Crystal & Space group & Method & States at the Fermi level per eV per atom of its element (Sr 4d) & States at the Fermi level per eV per atom of its element (Sc 3d) & States at the Fermi level per eV per atom of its element (Si 3p) & States at the Fermi level per eV per atom of its element (O 2p) \\
\hline
Sr2Sc2Si2O & I4/mmm & r2SCAN meta-GGA & 0.009 & 0.057 & 0.066 & 0.008 \\